formula	space group	case	functional	remark	result
Cs2PbCdBrCl5	Pmmm	-	GGA-PBEsol	doubtful: the cell and its end members may not have kept one structure	energy of mixing from Cs2PbCdBr6 and Cs2PbCdCl6 in the P4/mmm structure -3.139 meV/atom
Ni2Pt4Ge3	Amm2	-	SevenNet-l3i5 (machine-learned potential)	-	highest zone-centre vibration of the computed cell 256.2 cm⁻¹
PbSn3O8	Cmmm	-	GGA-PBEsol	-	lattice constant a 6.815 Å; lattice constant b 6.835 Å; lattice constant c 6.531 Å; density 7.547 g/cm³; mean distance to the nearest neighbour 2.078 Å; mean distance from Sn to its 6 nearest neighbours 2.076 Å
gold(I) sulfide	Pn-3m	P_S, 1 out of 8	GGA-PBE	-	substitution energy 1.08 eV
HfTiSi	Cmcm	(001) surface, 4.3 Å film	GGA-PBE	-	work function 3.40 eV
MoReS2Te2	Imm2	V_Re×, supercell of 24 atoms	TPSS	-	density of states within about 0.4 eV of the Fermi level 0.403 states/eV per atom
InGaSSe	P-6m2	Ga_i×, supercell of 32 atoms	PBE+D3(BJ)	-	theoretical widest gap near the Fermi level 0.900 eV; theoretical gap between filled and empty levels 0.000 eV
Hf2CoAuSn2	R3m	-	GGA-PBE	-	theoretical widest gap near the Fermi level 0.831 eV; theoretical gap between filled and empty levels 0.831 eV